Computed values

At the SOGGA level, a 2D sheet of Bi2In2Sb2Te9 in C2/m (2 layers thick) shows an ionization potential of 5.01 eV.
According to r2SCAN+D3(BJ), P substituting for Te (site 2 of 3) in Hf2STe3 in Pm (1 in 12) has a substitution energy of 0.91 eV.
At the HSE level, Ga6P4AsSb in P3m1 shows a computed widest gap near the Fermi level of 0.605 eV and a computed gap between filled and empty levels of 0.605 eV.
According to r²SCAN, a Li-on-Ga substitution (12-fold site) in ZrIrGa5 in P4/mmm (1 out of 20) has a lattice constant a of 4.216 Å, a lattice constant c of 6.677 Å, a mean distance from the doped site to its 12 nearest neighbours of 2.884 Å and a change in volume per atom of -0.618 %.